First-principles data

| Crystal | Space group | Method | Remark | Energy of formation [eV/atom] | experiment |
|---|---|---|---|---|---|
| BaSrZnGe | Amm2 | PBEsol | - | -0.4 | - |
| BN | P-6m2 | rev-vdW-DF2 | - | -1.4 | BN (phase not stated): formation enthalpy = -60.1 kcal/mol, or -1.3 eV/atom (298 K, mean of calorimetric and equilibrium measurements) |
| ordered HgS₀.₄Se₀.₄Te₀.₂ | R3m | vdW-DF-C09 | - | -0.2 | - |
| PtZn₂In | I-4m2 | AM05 | - | -0.3 | - |
| Ir₂PdGa₃ | P4/mmm | vdW-DF3-opt2 | doubtful: it includes the strain energy of another functional's geometry | -0.4 | - |
| Ru5Pt | P-6m2 | r2SCAN | - | 0.0 | - |
| ordered Sn₀.₂₅Ge₀.₇₅ | R-3m | MACE-MPA-0 (machine-learned potential) | - | 0.0 | - |
| BaSrCaFeS₆ | F-43m | vdW-DF-cx | doubtful: it includes the strain energy of another functional's geometry | -1.4 | - |